## the gas-phase protolysis Rh(Me-amd)(CO)2 + HCOOH → Rh(HCOO)(CO)2 + HMe-amd, HMe-amd: N,N'-dimethylacetamidine, Me-amd: N,N'-dimethylacetamidinate
ωB97M-V//ωB97X-D3(BJ) results
Eckart tunneling coefficient of the highest-lying transition state at 100 °C: 1
Eckart tunneling coefficient of the highest-lying transition state at 200 °C: 1
Eckart tunneling coefficient of the highest-lying transition state at 300 °C: 1
Eckart tunneling coefficient of the highest-lying transition state at 400 °C: 1

## SiH3CH2CHCH2* on Si-terminated NiSi2(111)
rev-vdW-DF2 results
remark: this method missed its lab check
adsorption energy ΔE_ads (exothermic negative): -1.07 eV
formation energy relative to CH4(g), SiH4(g) and H2(g): 1.97 eV

## gaseous RhOI, name: iodooxorhodium
r2SCAN-D4//ωB97X-D3(BJ) results
remark: not checked against measurements
IE_v: 8.99 eV
electron affinity (adiabatic): 2.75 eV

## NH(ads) on Ti5Si3(0001), mixed Si–Ti termination, 1.44 nm² cell
RPBE//rev-vdW-DF2 results
remark: not checked against measurements; its magnetic state may differ from rev-vdW-DF2's; the program warned about an electronic state
average formation energy per adsorbate at a coverage of 0.7 nm⁻², relative to gas-phase NH3 and H2: -1.42 eV
average formation energy per adsorbate at a coverage of 2.8 nm⁻², relative to gas-phase NH3 and H2: -1.06 eV

## O-deficient, Fe-doped monoclinic HfO2 (P21/c), 6.25% of cation sites holding Fe and 1.56% of O sites empty for charge neutrality, stress-free, one quasi-random Hf30Fe2O63 cell
HSE06 on r2SCAN+rVV10 geometries results
remark: not checked against measurements
relative energy with respect to the ferroelectric Pca2_1 phase: -74.0 meV per formula unit

## RuF4* on Al-terminated RuAl(100)
rev-vdW-DF2 results
remark: this method missed its lab check
adsorption energy ΔE_ads (exothermic negative): -8.38 eV
formation energy relative to Ru(s), HF(g) and H2(g): -4.31 eV

## hydroxyl-covered (0001) face of hexagonal La2O3 with an areal density of 10.0 OH nm⁻², reaction O-H* + AlCl3 → O-AlCl2* + HCl (first ligand exchange), 1.20 nm² cell
ωB97M-V//r2SCAN+rVV10 results
remark: not checked against measurements
adsorption energy of the reactant before it reacts (negative values mean binding): -3.61 eV
energy of the separated products relative to the separated reactants: -2.44 eV
reaction energy to the adsorbed product state, referenced to the separated reactants, before desorption: -2.87 eV
desorption energy of the gas-phase product: 0.43 eV

## beta-Ga2O3 (C2/m), interstitial C, charge +3, spin 1/2, about Cs symmetry, nucleus: Ga with 6 O at 1.87 to 2.16 Å, 2.56 Å from the atom with the most spin
DD-PBE0 on HSE06 geometries results
remark: this charge is never the stable one; the sign means little, as η is near 1
⁶⁹Ga quadrupole coupling constant: 22.2 MHz

## α-cristobalite SiO2(101) with 4.9 single silanols per nm², band of the skeletal bend at CH bonded to two C and Hf (the higher in wavenumber of 2 such; 2 modes per cell) at the reacting site after the step O-H* + Hf(MeCp)2Me(OMe) → O-Hf(MeCp)2(OMe)* + CH4, 1.6 nm² cell
rev-vdW-DF2 results
remark: such values missed their lab check in r2SCAN+rVV10; the product may have lower forms
mean harmonic wavenumber weighted by IR intensity: 845 cm⁻¹

## hydroxylated (-111) surface of monoclinic HfO2 with 2.3 terminal and 2.3 bridging OH groups per nm², Br atom (in Br3Hf; bonded to Hf, and to Hf of the surface; one of 2 alike) of reacted HfBr4 (split into Br3Hf (on Hf and O) and Br (on Hf)), coverage 0.76 per nm²
r2SCAN ΔSCF on r2SCAN+rVV10 geometries results
remark: its lab check passed, but had no case like this; other products may be lower
Br 3d5/2 core ionization energy (relative to the vacuum level of the surface with no adsorbate, calibrated using one experimental peak): 74.19 eV

## perovskite SrTiO3 with 1 Sc for Ti and 1 Ta for Ti in 8 formula units, lowest arrangement found, stress-free, space group P1, pseudocubic axes a ≤ b ≤ c, single domain at 0 K and fixed strain
DFT (PBEsol) results
remark: the same calculation in r2SCAN+rVV10 missed its lab check; a very soft mode makes the permittivity uncertain along one axis; functionals give different space groups; the cell is polar, so this may be a frozen ferroelectric's response; omits the quantum motion that keeps real SrTiO3 non-polar
mean zero-frequency dielectric permittivity ε(0): 160
static dielectric constant ε0 in the a direction: 224
static permittivity εb: 190
static permittivity εc: 67.3

## one Al atom on free-standing pristine monolayer 1T-ZrS2
RPBE on r2SCAN+rVV10 geometries results
remark: not checked against measurements; may not be converged
through-sheet diffusion barrier from where the atom lands: 2.44 eV